First-principles data

Crystal & Space group & Case & experiment & Functional & Remark & Result \\
\hline
monoclinic Li₂InMnSe₄ & P2/m & - & - & PET-OMat-S (machine-learned potential) & - & lowest optical-branch frequency at the BZ center (negative for an imaginary mode) -60.87 cm⁻¹ \\
orthorhombic ordered MgS₀.₂Te₀.₈ & Imm2 & - & - & PET-OMat-S+D3(BJ) (machine-learned potential) & - & lowest optical-branch frequency at the BZ center (negative for an imaginary mode) 36.08 cm⁻¹ \\
orthorhombic Fe₃Pd₃Co₂ & Pmmm & - & - & SevenNet-0 (machine-learned potential) & doubtful: it relaxed to a cell whose proportions differ from the given one's by over 8% & lowest optical-branch frequency at the BZ center (negative for an imaginary mode) 47.66 cm⁻¹ \\
TaCo7 & Fm-3m & - & - & EAM (force field) & - & lowest optical-branch frequency at the BZ center (negative for an imaginary mode) 107.6 cm⁻¹ \\
orthorhombic CoNi₅ & Cmmm & - & - & SevenNet-l3i5 (machine-learned potential) & - & lowest optical-branch frequency at the BZ center (negative for an imaginary mode) 181.7 cm⁻¹ \\
trigonal YLuLa₂O₆ & P-3m1 & - & - & DFT-PBEsol & - & lowest optical-branch frequency at the BZ center (negative for an imaginary mode) -43.94 cm⁻¹; strong optical absorption onset E_onset at 10 μm⁻¹ 4.302 eV; reflectivity R(λ = 589 nm) 15.36 %; index of refraction at 589 nm 2.289; k (589 nm) 0.017; index of refraction at 193 nm 2.252 \\
cubic CsH & Pm-3m & ε_biax = +3% in the (111) plane & unstrained CsH (Fm-3m): refractive index = 1.28 (at 589 nm) & DFT-PBEsol & - & lowest optical-branch frequency at the BZ center (negative for an imaginary mode) 281.7 cm⁻¹; mean electronic dielectric constant ε_∞ 3.845; long-wavelength refractive index n_∞ averaged over polarisation directions 1.961; double refraction (n_e − n_o) -0.005 \\
trigonal CoRuF₆ & P312 & - & - & MACE-MPA-0 (machine-learned potential) & - & lowest optical-branch frequency at the BZ center (negative for an imaginary mode) 113.3 cm⁻¹ \\
BeSn2HgSe4 & P2/m & - & - & PET-OMat-S (machine-learned potential) & - & lowest optical-branch frequency at the BZ center (negative for an imaginary mode) -272.4 cm⁻¹ \\
tetragonal LaZnAl₂Ga & I4mm & - & - & PET-OMAD-S (machine-learned potential) & - & lowest optical-branch frequency at the BZ center (negative for an imaginary mode) 81.35 cm⁻¹ \\
monoclinic CoFe₄Ni₃ & C2 & - & - & MEAM (force field) & - & lowest optical-branch frequency at the BZ center (negative for an imaginary mode) 120.9 cm⁻¹ \\
In5GaAl2Sb8 & Cm & - & - & PET-OMat-S (machine-learned potential) & doubtful: it relaxed to a cell whose proportions differ from the given one's by over 8% & lowest optical-branch frequency at the BZ center (negative for an imaginary mode) 30.08 cm⁻¹ \\
tetragonal Ca₂NiO₃F & P4/nmm & - & - & DFT-HSE06 & - & lowest optical-branch frequency at the BZ center (negative for an imaginary mode) 61.82 cm⁻¹ \\
tetragonal Fe₂Ni₉As & P4/mmm & - & - & MACE-MPA-0 (machine-learned potential) & - & lowest optical-branch frequency at the BZ center (negative for an imaginary mode) 93.46 cm⁻¹ \\
cubic Ba₆SnO₈ & Fm-3m & - & - & DFT-PBEsol & - & lowest optical-branch frequency at the BZ center (negative for an imaginary mode) 25.83 cm⁻¹; mean electronic dielectric constant ε_∞ 3.963; long-wavelength refractive index n_∞ averaged over polarisation directions 1.991; double refraction (n_e − n_o) 0.000 \\
cubic ordered Ta₀.₆₂₅Nb₀.₃₇₅ & Im-3m & - & - & DFT-HSE06 & - & lowest optical-branch frequency at the BZ center (negative for an imaginary mode) 98.68 cm⁻¹ \\
trigonal Ag₂Ni & P-3m1 & - & - & PET-OMat-S (machine-learned potential) & - & lowest optical-branch frequency at the BZ center (negative for an imaginary mode) 66.15 cm⁻¹ \\
Ru8GaGe2 & Immm & - & - & PET-OMat-S (machine-learned potential) & - & lowest optical-branch frequency at the BZ center (negative for an imaginary mode) -41.47 cm⁻¹ \\
tetragonal RuPt₂Ni₂Al₅ & P4mm & - & - & PET-OMat-S (machine-learned potential) & - & lowest optical-branch frequency at the BZ center (negative for an imaginary mode) 56.36 cm⁻¹ \\
tetragonal NaBaAgHfS₄ & I-4 & - & - & DFT-PBEsol & - & lowest optical-branch frequency at the BZ center (negative for an imaginary mode) 28.43 cm⁻¹; mean electronic dielectric constant ε_∞ 5.732; long-wavelength refractive index n_∞ averaged over polarisation directions 2.394 \\
Li2PdBr6 & R-3 & - & - & r2SCAN+D3(BJ) & - & lowest optical-branch frequency at the BZ center (negative for an imaginary mode) 58.68 cm⁻¹ \\
rhombohedral NaLi₂CrF₆ & R-3 & - & - & SevenNet-l3i5 (machine-learned potential) & - & lowest optical-branch frequency at the BZ center (negative for an imaginary mode) 109.5 cm⁻¹ \\
tetragonal NiAg₄ & I4/mmm & - & - & EAM (force field) & - & lowest optical-branch frequency at the BZ center (negative for an imaginary mode) 68.90 cm⁻¹ \\
tetragonal Fe₆CoGe & P4/mmm & - & - & PET-OMat-S (machine-learned potential) & - & lowest optical-branch frequency at the BZ center (negative for an imaginary mode) 125.0 cm⁻¹ \\
hexagonal Ba₂PtNiSb₂ & P-6m2 & - & - & DFT-r2SCAN & - & lowest optical-branch frequency at the BZ center (negative for an imaginary mode) 37.80 cm⁻¹ \\
monoclinic C₁₅H₇Cl₂N₄O₂ & P2₁/c & under 2 GPa & - & rVV10 & - & lowest optical-branch frequency at the BZ center (negative for an imaginary mode) 28.95 cm⁻¹ \\
cubic Na₃Zn & Fm-3m & - & - & DFT-PBEsol & - & lowest optical-branch frequency at the BZ center (negative for an imaginary mode) 75.71 cm⁻¹ \\
IrPd7 & Fm-3m & - & - & DFT-PBEsol & - & lowest optical-branch frequency at the BZ center (negative for an imaginary mode) 104.1 cm⁻¹ \\
HfZr3Co4Pd4In4 & P-43m & - & - & MACE-MPA-0 (machine-learned potential) & - & lowest optical-branch frequency at the BZ center (negative for an imaginary mode) 55.71 cm⁻¹ \\
Cr2InC & R3m & - & - & DFT-PBEsol & - & lowest optical-branch frequency at the BZ center (negative for an imaginary mode) 94.49 cm⁻¹ \\
Mg4Co2NiZn & R-3m & - & - & SevenNet-l3i5 (machine-learned potential) & - & lowest optical-branch frequency at the BZ center (negative for an imaginary mode) 75.24 cm⁻¹ \\
rhombohedral TiSHI & R3m & - & - & rVV10 & - & lowest optical-branch frequency at the BZ center (negative for an imaginary mode) 121.2 cm⁻¹; strong optical absorption onset E_onset at 10 μm⁻¹ 1.289 eV; reflectivity R(λ = 589 nm) 43.48 %; index of refraction at 589 nm 4.540; k (589 nm) 1.199; index of refraction at 193 nm 1.330 \\